compound  symmetry  case  theory  a [Å]  unit cell dimension c [Å]  density [g/cm3]  average nearest-neighbor distance [Å]  smallest first-neighbour distance of lanthanum [Å]  largest La–ligand distance in the first coordination shell [Å]
hexagonal LaPdSi  P-6m2  +1.2% uniaxial strain along [1-100]  r2SCAN  4.272  4.329  6.696  2.720  3.259  3.302